Simulation summary

| Crystal | Symmetry | Case | Functional | Remark | Result |
|---|---|---|---|---|---|
| wurtzite ZnO with 8.33% Ca on the cation sublattice | - | (0001) film, equibiaxial strain +3%, one SQS realization, cell contents Zn₄₄Ca₄O₄₈ | DFT (LDA) | not checked against measurements | open-circuit longitudinal sound velocity along the c axis 5.85 km/s |
| gas-phase EI fragmentation pathway ReO₃(OH) + e⁻ → [ReO₃]⁺ + OH + 2e⁻ | - | - | B2GP-PLYP-D3(BJ)//ωB97X-D3(BJ) | not checked against measurements | thermochemical threshold E_th(0 K) 14.91 eV |
| rutile TiO2 with 2 Al for Ti and 1 O vacancy in 16 formula units | - | one quasi-random cell, stress-free, space group Cm | r2SCAN+rVV10 | not checked against measurements | effective CN of Al atoms 6; largest deviation of Al from its ideal lattice site 0.09 angstrom; largest deviation of O from its ideal lattice site 0.19 angstrom |
| the Σ17 (410)[001] symmetric tilt grain boundary in fcc Al | - | - | DFT-PBEsol | the same calculation in r2SCAN missed its lab check | σ_GB (grain boundary energy) 0.562 J m⁻² |
| gas-phase dissociative ionization e⁻ + NHtBu → (CH3)2CNH + CH3⁺ + 2 e⁻ | - | parent molecule: tert-butylaminyl radical | ωB97M-V//ωB97X-D3(BJ) | not checked against measurements | thermochemical threshold E_th(0 K) 10.32 eV |
| hydroxylated α-cristobalite SiO₂(101) (single silanols, 4.9 OH/nm²) | - | band of the Si-O stretch of OH bonded to Hf and Si (mixed with the motion of the slab's own bonds; one mode per cell) at the reacting site after the step Hf-O-H* + SiCl4 → Hf-O-SiCl3* + HCl (earlier: HfCl4 binds at O-H and loses Cl as HCl, then H2O replaces the grafted group's Cl with OH, releasing HCl (three times)), 1.6 nm² per periodic cell | DFT-PBEsol | the product may have lower forms | mean length of the bonds involved in the stretch 1.683 angstrom |
| (111) slab in vacuum with 5 cation layers cleaved from bulk cubic ZrO₂ (space group P4̄3m) | - | NH substituted for O on both faces, 2 per face per 45 Å² cell | LDA on r2SCAN+rVV10 geometries | not checked against measurements; the film left that phase as it relaxed, and what it became depends on the search; sensitive to the arrangement of H | magnitude of the vacuum-level offset between the two faces 0.00 eV |
| Pt(111) without adsorbates | - | one impact of a neutral 4 eV Xe atom, impact at 45° to the surface normal on a slab at 0 K, incoming line at perpendicular distances of 1.34 and 1.03 Å from two uppermost Pt atoms, depth positive below the highest host atom and negative above | r2SCAN molecular dynamics | one trajectory, not a mean | potential energy change at 1.3 fs -0.06 eV; potential energy change at 27.2 fs -0.10 eV; potential energy change at 53.6 fs -0.13 eV; potential energy change at 80 fs -0.07 eV; potential energy change at 107 fs 0.30 eV; potential energy change at 136.1 fs 1.06 eV |
| non-crystalline In–Ga–Zn oxide with [In]:[Ga]:[Zn] = 2:1:1 | - | O atom (of a hydroxyl; neighbours Ga at 1.87 Å (which has 4 O), Ga at 1.94 Å (6 O); H at 1.007 Å; 1.01 Å from the defect) at interstitial H (charge +1; as a hydroxyl; nearest metals Ga at 2.3 Å, In at 2.4 Å, Ga at 2.5 Å, Ga at 2.8 Å and In at 3.0 Å) | r2SCAN with a full core hole | such values missed their lab check; a learned potential made the glass | E_onset(with defect) − E_onset(without defect) for the same atom's O K-edge absorption 1.76 eV; O K-edge XAS centroid shift vs. the same atom in the defect-free structure 1.07 eV |
| gas-phase reaction Si2H6 → SiH3SiH + H2 | - | - | optB88-vdW//PBE0-D3(BJ) | not checked against measurements | enthalpy change for the reaction at 298 K 222.9 kJ/mol |
| single-atom Cl adsorbate on free-standing puckered GeS monolayer | - | - | DFT-HSE06 | such values missed their lab check | ε(+/-) − E_v 1.08 eV; E_c − ε(+/-) 1.38 eV; defect level ε(+1/-1) with respect to the vacuum level -4.52 eV |
| rhodium aluminide | Pm3̄m | randomly located carbon interstitial defects (C_i), defect-to-lattice-site ratio 6.1:100, frozen ions, orientationally averaged | r2SCAN + Kubo-Greenwood on PBEsol geometries | not checked against measurements; over 15% unsure, as the sampled cells differ; a cell changed shape, which a film might not allow | ρ_0 86.4 micro-ohm cm; ρ_res/c (c = defect concentration) 14 μΩ cm per % of sites |
| I2 adsorbed on the Si-terminated NiSi₂(111) surface | - | - | optB88-vdW//rev-vdW-DF2 | the same calculation in rev-vdW-DF2 missed its lab check | ΔE_ads (negative for stable adsorption) -0.98 eV; formation energy relative to HI(g) and H₂(g) -1.03 eV |
| anatase polymorph of TiO₂ with 2 Ga and 1 Mo incorporated substitutionally at Ti sites for every 8 formula units | - | fully optimized lattice, most stable atomic arrangement found | DFT-PBEsol | the same calculation in r2SCAN+rVV10 missed its lab check; these methods wrongly put other TiO2 phases below rutile | energy relative to rutile -15.8 meV per formula unit |
| Si₄₂C₁₀O₆₄ model of amorphous silicon oxycarbide containing 9 at.% carbon and no hydrogen | - | reaction Si-O + HCl → Si-Cl + H-O of one molecule with one Si-O bond, on average for 3 bonds taken as representative | r2SCAN on r2SCAN+rVV10 geometries | the same calculation in r2SCAN+rVV10 missed its lab check on reaction energies; the glass is a bond-switching model; at some sites the attacked bond doesn't fully break | reaction energy ΔE referenced to the isolated molecule and the bare glass, negative if favorable 1.19 eV |
| system of two uncharged Br atoms in free space | - | unrestricted formalism, lowest electronic state obtained | scalar-relativistic r2SCAN | - | ⟨S^2⟩ at 1.3 Å separation 0.00; ⟨S^2⟩ at 1.4 Å separation 0.00; ⟨S^2⟩ at 1.5 Å separation 0.00; ⟨S^2⟩ at 1.6 Å separation 0.00; ⟨S^2⟩ at 1.8 Å separation 0.00; ⟨S^2⟩ at 2 Å separation 0.00 |
| clean Mo(110) single-crystal surface | - | ordered monolayer of the alkyne C20H38 (R-C≡CH → RCC* + ½ H2, R = octadecyl), molecules packed at 3.58 per nm², 1 to a cell | rev-vdW-DF2 | - | number of gauche defects in the chains 0 per cell; average number of bonds formed with the substrate 6 per molecule; mean bond length between adsorbate C and surface Mo 2.21 angstrom |
| bare anatase TiO2(101) | - | ordered monolayer of the alcohol C12H26O (R-OH → RO* + H*, R = dodecyl, H* on a surface anion), 3.45 molecules per nm², 2 per cell | optB88-vdW on rev-vdW-DF2 geometries | this kind of calculation missed its lab check; such changes were mostly too negative; protons moved, so the layer isn't quite the equation's product | coating-induced vacuum level shift without band bending -1.79 eV |
| non-crystalline In–Ga–Zn oxide with [In]:[Ga]:[Zn] = 5:1:6 | - | In atom (with a share of the trapped electrons; neighbours O at 2.22, 2.27, 2.31 and 2.62 Å; nearest metal Zn at 2.91 Å; 2.6 Å from the defect) at an O vacancy holding one H (charge -1; as H on metal; the missing O was bonded to 4 In; nearest metals In at 1.7 Å, In at 2.2 Å, In at 2.3 Å, In at 2.6 Å and In at 3.7 Å) | LAK ΔSCF on r2SCAN geometries | not checked against measurements; a learned potential made the glass; it may ionize in a larger cell; metals trap two of the electrons, and in HSE06 such forms are almost never as stable as charge +1; without the cell's charged background, about 0.2 eV higher per unit of positive charge | In 3d chemical shift in binding energy, referenced to the average of all In sites in the defect-free film -0.63 eV |
| [Sn(OH)₆]²⁻ anion in water | - | S = 0 state in an octahedral environment | ωB97M-V/SMD//B3LYP-D4 with no outer waters | - | IAO charge on Sn 1.90 e; average intrinsic atomic orbital (IAO) charge per OH ligand -0.65 e; most positive IAO partial charge among the hydrogen atoms 0.371 e |
| dissociative (e,2e) reaction of gas-phase BrNO leading to neutral NO and the Br⁺ ion | - | - | CCSD(T)//ωB97X-D3(BJ) | not checked against measurements | thermochemical threshold E_th(0 K) 12.77 eV |
| Si-terminated MnP-type RhSi(011) with one Si atom replaced by Ga at a depth of 2.6 Å | - | b < a < c setting | rev-vdW-DF2 | this method missed its lab check on pure metals | ΔE for host + GaH₃(g) → host with Ga in place of one Si + 3/2 H₂(g) + Si(s) -0.79 eV; segregation energy E_seg with respect to the same type of site at a depth of 4.2 Å (negative if this site is favoured) -0.01 eV |
| As DB [one Al, one Ga, one In back-bonded] near the Al₂O₃/As-terminated In₀.₅Ga₀.₅As(001) interface | - | 1.1 Å into the In0.5Ga0.5As from interface 1, the upper As-terminated (001) face of In0.5Ga0.5As against Al2O3, total charge 0, reaction: among the atoms of As• + HF, a step that breaks F-H and forms As-H | RPBE | one path at one site in one model; not checked against measurements | initial-state energy on the reaction path, measured from the bare neutral dangling bond and isolated HF 0.70 eV; E_FS relative to neutral DB + HF(g) 0.04 eV; reaction energy for infinitely separated reactants and products 0.82 eV |
| amorphous Ga2O3 | - | Ga atom (neighbours O at 1.86, 1.93, 1.93 and 1.99 Å; nearest metal Ga at 2.90 Å; 1.85 Å from the defect) at an O vacancy (charge +1; the missing O was bonded to 3 Ga; nearest metals Ga at 1.8 Å, Ga at 1.8 Å, Ga at 2.8 Å, Ga at 3.1 Å and Ga at 3.6 Å) | HSE06 on r2SCAN geometries | a learned potential made the glass; this form is never the stable one in HSE06 | s contribution to the local spin moment in the PAW sphere 0.045 electrons; l = 1 projected spin population in the atom's PAW augmentation sphere 0.045 electrons; d-orbital spin population in the atom's PAW sphere 0.013 electrons |